Computed values

r2SCAN+rVV10 run on a free-standing (110) film of 6 cation layers cut from tetragonal (P42/nmc) ZrO2, indexed on a 3.6 × 3.6 × 5.2 Å cell, with 1 NH3 taken up on each face per 26 Å² cell (remark: not checked against measurements; it may have no barrier to the lower form; only metastable) finished: E − E_min (E_min: lowest energy found for this film) = 170 meV per cation